Simulation summary

PBEsol predicts that LuReNiAl (F-43m, #216) has an a-axis length of 6.270 angstrom, a mass per unit volume of 12.04 g/cc, a mean distance to the closest neighbouring atom of 2.715 angstrom and a shortest interatomic distance d_min of 2.715 angstrom.
r²SCAN predicts that Ta substituting for Ti in CrTiN2 (R-3m) (1 in 7) has an a-axis length of 3.006 angstrom, a cell length c of 14.23 angstrom, an average bond length at the dopant site (6 nearest neighbors) of 2.121 angstrom and an atomic volume change ΔΩ/Ω0 of 1.117 %.